[r²SCAN] SnAl2I4Br2 (P1) (remark: doubtful: it includes the strain energy of another functional's geometry): alloy formation enthalpy from the R3 parent compounds Al2SnI6 and Al2SnBr6 = -1.549 meV/atom